DFT results

clean W(110), surface W atom (bonded to 10 W, and to C and S of the adsorbate; 0.1 Å above the adsorbate-free surface's top heavy atom) beside reacted thiophene (split into C4H4 (on W) and S (on W)), areal coverage of 0.88 per square nanometer / PBEsol ΔSCF on r2SCAN+rVV10 geometries (remark: its lab check passed, but had no case like this; other products may be lower) / Fermi-referenced W 4f7/2 XPS binding energy calibrated to a single measured peak: 31.31 eV / W 4f7/2 chemical shift referenced to the substrate's own W 4f7/2 line: -0.08 eV